crystal; case; method; remark; result
adsorbate-free Ge(001)-(2×1); "reaction InCl3(g) → InCl2* + Cl* (dissociative adsorption; the two halves go to neighbouring atoms of two dimers in one row) at whichever two nearby dimer atoms give the lowest path (bare Ge and bare Ge), 2.56 nm² supercell"; transition-state theory on HSE06-D3(BJ)//r²SCAN+rVV10; "r2SCAN+rVV10 missed its lab check on barriers; a lower path may exist; a state with two lone dangling bonds may have a lower, spin-polarized form; the saddle may be that of another motion"; "log k (base 10, s⁻¹) referenced to the adsorbed state, T = 300 °C 8.9; log k (base 10, s⁻¹) referenced to the adsorbed state, T = 400 °C 9.5; log k (base 10, s⁻¹) referenced to the adsorbed state, T = 500 °C 10.0"
hydroxylated (101) surface of α-cristobalite SiO2, 4.9 OH nm⁻², all single silanols; "reaction O-SnCl* + Sb(SiMe3)3 → O-Sn(Sb(SiMe3)2)* + SiMe3Cl (ligand swap with a co-reactant; following O-H* + SnCl2 → O-SnCl* + HCl; the grafted Sn is bonded to one O and one OH of the surface), 1.63 nm² supercell"; transition-state theory on ωB97M-V//r²SCAN+rVV10; not checked against measurements; "log k (base 10, s⁻¹) referenced to the adsorbed state, T = 100 °C -5.8; log k (base 10, s⁻¹) referenced to the adsorbed state, T = 200 °C -1.9; log k (base 10, s⁻¹) referenced to the adsorbed state, T = 300 °C 0.6; log k (base 10, s⁻¹) referenced to the adsorbed state, T = 400 °C 2.3"
H-Si(110) surface with each top Si atom singly terminated; "etch step (*Si)(*SiH)Si(OH)2 + H2O(g) + H2O(g) → (*Si)Si(OH)3 + *SiH2 + H2O(g) (H2O breaking the Si-Si chain bond, with a second H2O as the proton's relay; once the site has reacted with 1 H2O), cell area 1.25 nm²"; transition-state theory on HSE06-D3(BJ)//r²SCAN+rVV10 with a CCSD(T) cluster correction; r2SCAN+rVV10 missed its lab check on barriers; "decadic logarithm of the barrier-crossing rate constant in s⁻¹ from the adsorbed state at 25 °C -23.2; decadic logarithm of the barrier-crossing rate constant in s⁻¹ from the adsorbed state at 250 °C -8.5; decadic logarithm of the barrier-crossing rate constant in s⁻¹ from the adsorbed state at 600 °C -0.7"